formula, space group, case, expt., method, remark, result
NiSnB2O6, "R-3, No. 148", -, -, r2SCAN meta-GGA, -, formation energy per atom -2.11 eV per atom
cubic bismuth tin oxide, -, -, -, HSE06+D3, -, formation energy per atom -1.52 eV per atom
Na4Ti5O12, P-3, -, -, HSE06 hybrid DFT, -, theoretical electronic band gap 4.22 eV
Zr2HfN2, "C2/m, No. 12", "neutral N vacancy, N-rich", -, r2SCAN meta-GGA, -, formation energy E_f 4.04 eV
Cu2GeO3, "Cc, No. 9", Al on the Ge site, -, "the study of a defect (r²SCAN, against HSE06's band edges, with one trapped carrier's self-interaction removed)", -, "energy of formation of the defect with the Fermi energy at the gap centre, in the growth limit that favours it -0.04 eV"
Ga24AgB7N32, "P1, No. 1", -, -, r²SCANh, -, density 5.76 g/cm³; decomposition energy (negative if stable) 270 meV atom⁻¹
Ir3Ge4, "C2/m, No. 12", (40-1) slab, -, r2SCAN meta-GGA, -, specific surface energy 1.36 J m⁻²
Fe5Yb3O12 garnet, -, -, "saturation moment per atom = 0.00345 μB (garnet, 0 K)", r2SCAN meta-GGA, -, magnetization M 0.10 μ_B/atom
MgCaSb2, "Pnma, No. 62", -, -, r²SCAN+rVV10, -, density 4.64 g/cm³; decomposition energy (negative if stable) 43 meV atom⁻¹; cohesive energy 3.19 eV per atom; total DOS at the Fermi energy 0.03 per eV per atom
Cs3GeSe3, "C2/c, No. 15", (11-1) slab, -, r²SCAN+rVV10, -, specific surface energy 0.30 J m⁻²
Ba2PtZn, P63/mmc, (0001) surface, -, r2SCAN meta-GGA, "on (0001), next to Ba, Pt and Zn", "energy barrier for N2 dissociation from the molecularly adsorbed state (r²SCAN) 1.81 eV; energy barrier for dissociating gaseous N2 on the surface (r²SCAN) 1.36 eV; EFS(N2 dissociation, adjacent fragments, r²SCAN) 0.07 eV; ETS for N2 dissociation in r2SCAN 1.363 eV"
AgBaAs, "P63/mmc, No. 194", "neutral Ba vacancy, Ba-rich", -, r2SCAN meta-GGA, -, formation energy E_f 3.45 eV
Sn2Cu2Ca3P4, "P-3m1, No. 164", -, -, "the study of doping limits (r²SCAN+rVV10, against HSE06's band edges)", -, "n-type doping limit below the conduction band minimum 0.01 eV; lowest Fermi level attainable by p-type doping, referenced to the VBM -1.04 eV; lower of the n-type and p-type doping limits -1.04 eV"
La4ThBi5, I4/m, -, -, r²SCAN+rVV10, -, shear modulus 32 GPa; elastic modulus 82 GPa
Sn2InMg5Na2, "P63/mmc, No. 194", -, -, r2SCAN meta-GGA, -, magnetization M 0.00 μ_B/atom
Ru5Zr3Si2, "P4/mbm, No. 127", -, -, r2SCAN meta-GGA, -, formation energy per atom -0.80 eV per atom